Computed values

NbSe3 (space group P21/m) was studied in r²SCAN+D3(BJ), where its DOS near EF (about ±0.4 eV) equals 0.308 states/eV per atom.
Within r²SCAN+rVV10, Cl substituting for O in PtCoO2 (space group R-3m) (1 in 14) is found to have a substitution energy E_sub of 4.07 eV.
Within MS2, As2Cu3K3 (space group R-3m) is found to have a calculated widest band gap in the vicinity of the Fermi level of 1.343 eV and a calculated HOMO-LUMO gap of 1.343 eV.
Ir5Mo (space group Amm2) was studied in PBEsol, where its DOS near EF (about ±0.4 eV) equals 0.797 states/eV per atom.
P substituting for Sb (next to 4 Al) in In2Al3As3Sb2 (space group Imm2) (1 in 10) was studied in PET-OMat-S (machine-learned potential), where its substitution energy E_sub equals -0.81 eV.
Within HSE06, Zn3Cd3S2SeTe3 (space group Cm) is found to have an excess enthalpy over a mechanical mixture of Cm Cd6S2SeTe3 and Cm Zn6S2SeTe3 of 2.839 meV atom⁻¹.
Within PBEsol, chromium replacing cobalt (CrCo) in CoO4U (space group Imma) (1 out of 4) is found to have a cell length a of 6.518 Å, a length of lattice vector b of 6.751 Å, a length of lattice vector c of 6.264 Å, an avg. dopant–NN distance (6 neighbors) of 1.969 Å and a volume change per atom of -0.737 %.
A sheet of Ti2ZrMoTe8 (space group P2/m) (1 layer) was studied in rVV10 (remark: not the ground state), where its DOS near EF (about ±0.2 eV) equals 0.501 states/eV per atom and its highest spin moment of any atom equals 1.182 μ_B.